| Crystal | Case | Theory | Remark | Result |
|---|---|---|---|---|
| 4H-SiC:N (P63mc, [N] = 1.3×10²¹ cm⁻³, 2.78% of Si sites) | charge-neutral periodic doping, quasicubic site bonded to 4 carbon atoms, cell fixed to the undoped r2SCAN lattice, dopant site symmetry m, no spin-orbit interaction | r²SCAN | not checked against measurements; another form is close in energy, and other methods may prefer it; the valence band edge is ill-defined | calculated VBM-referenced mean energy of the in-gap impurity band (IB) for majority spin 0.94 eV; calculated low-energy edge of the spin-majority impurity band (IB) in the forbidden gap, measured from the VB top 0.67 eV; calculated in-gap impurity band (IB) upper edge for majority spin (VBM = 0) 1.14 eV; occupancy of the majority-spin in-gap impurity band 100 %; N character of the majority-spin in-gap impurity band 35 %; weight of the majority-spin in-gap impurity band on the neighbors of N 31 % |
| CCCCC_ads → CCCC_ads + C_ads on RhSi(011) (MnP prototype, Si surface termination, Miller indices for b < a < c) | - | optB88-vdW//rev-vdW-DF2 | the same calculation in rev-vdW-DF2 missed its lab check | activation barrier relative to the adsorbed reactant 1.88 eV |